Computed values

When an O atom (bonded to 2 In and 1 Ga; 3.85 Å from the defect) at interstitial H (charge -1; as H on metal; nearest metals Zn at 1.7 Å, In at 1.8 Å, Ga at 3.0 Å, Zn at 3.0 Å and Ga at 3.5 Å) in amorphous phase of InGaZnO4 (270 K/ps quench) is calculated with HSE06 on r2SCAN geometries (remark: such values missed their lab check; a learned potential made the glass; usually not the lowest form at this charge), the C_Q (e²qQ/h) of ¹⁷O is 5.72 MHz.
When interstitial Li in BN (F-43m) is calculated with DD-RSH-CAM + a hydrogenic model with r2SCAN's band mass (remark: a lower state may be missing; this method missed its lab check), the (0/+) defect level above the top of the valence band is 6.43 eV and the (0/+) defect level below the bottom of the conduction band is 0.11 eV.
We ran harmonic transition-state theory on r2SCAN+rVV10//rev-vdW-DF2 on the reaction Ru(dmbd)* + O* → Ru(CH3C(CH)C(CH2)CH3)* + OH* on Ru(10-11) (dmbd: 2,3-dimethylbutadiene) (remark: the same calculation in rev-vdW-DF2 missed its lab check on barriers) and found that its log10 of the forward rate constant in s⁻¹ at 200 °C, per site at unit coverages is -3.4, its log10 of the forward rate constant in s⁻¹ at 300 °C, per site at unit coverages is -0.5, its log10 of the forward rate constant in s⁻¹ at 400 °C, per site at unit coverages is 1.6 and its log10 of the backward rate constant in site⁻¹ s⁻¹ at 300 °C and unit coverages is 0.4.
When the gas-phase reaction Al(dmap)I2 → Al(CH3)I2 + CH3N(CH3)CH2CHO (dmap: 1-dimethylamino-2-propoxide) is calculated with r2SCAN+rVV10//PBE0-D3(BJ) (remark: not checked against measurements), the molar enthalpy of reaction at 298 K is 300.4 kJ/mol.
We ran detailed balance with unit sticking on RPBE//rev-vdW-DF2 on EtCpH adsorbed on Ir(211) (EtCpH: 1-ethylcyclopentadiene) (remark: the same calculation in rev-vdW-DF2 missed its lab check on binding energies) and found that its log10(k_des/s⁻¹) at 200 °C is -0.5, its log10(k_des/s⁻¹) at 300 °C is 2.9 and its log10(k_des/s⁻¹) at 400 °C is 5.2.
When interstitial Si in CaSi2 (R-3m) is calculated with RPBE + defect scattering theory (remark: not checked against measurements; another form may be the real one), the Δρ0,avg/c in the dilute limit is 19.1 μΩ cm per at.%.
We ran LAK on Ti2GeC MAX phase (P6_3/mmc, No. 194) (r2SCAN structure) and found that its resistivity–mean free path product for transport along a, constant-λ approximation is 11.4 ×10⁻¹⁶ Ω m², its (ρ₀λ)_c, constant mean free path is 15.2 ×10⁻¹⁶ Ω m² and its ρ0λ from the directionally averaged conductivity in the constant-mean-free-path approximation is 12.4 ×10⁻¹⁶ Ω m².
When a Hf atom (bonded to 4 F, and to Mo of the surface) of intact adsorbed HfF4 on bare Mo(110) (coverage 0.89 per nm²) is calculated with PBEsol ΔSCF on r2SCAN+rVV10 geometries (remark: not checked against measurements; less sure for a transition metal in a compound), the EB(Hf 4f7/2) + Φ(adsorbate-free surface) − EB(Hf 4f7/2 of Hf bonded to 4 F in gas-phase HfF4) is -4.51 eV.